{"formula": "C8H5ClN4", "sg": "P-1, No. 2", "case": "under an applied pressure of 1.5 GPa", "xc": "rVV10", "calculated smallest direct gap [eV]": 2.550}
{"formula": "Cd2Zn2SeTe3", "sg": "P-4m2", "xc": "AK13", "calculated smallest direct gap [eV]": 1.891}
{"formula": "Cu2TiSe2Te", "sg": "Imm2", "case": "on the lattice of Cu2SnSe2Te", "xc": "DFT (r2SCAN)", "calculated smallest direct gap [eV]": 0.648}
{"formula": "CaAg2SnTe4", "sg": "I-42m", "xc": "GW (G₀W₀@r²SCAN)", "calculated smallest direct gap [eV]": 1.517}
{"formula": "CdSc2SnO6", "sg": "R3", "case": "+0.5% uniaxial strain along [0001]", "xc": "WC", "calculated smallest direct gap [eV]": 2.651}
{"formula": "hexagonal NiO3Sr", "sg": "P6_3/mmc, No. 194", "xc": "hybrid DFT (HSE06)", "calculated smallest direct gap [eV]": 3.324, "hole mass (harmonic mean over directions) [m_e]": 2.587}
{"formula": "HfO4Rb4", "sg": "I-42m, No. 121", "xc": "MS-PBEl", "calculated smallest direct gap [eV]": 2.744}
{"formula": "Mg2Pb2SSe3", "sg": "P4mm, No. 99", "xc": "WC", "calculated smallest direct gap [eV]": 1.016}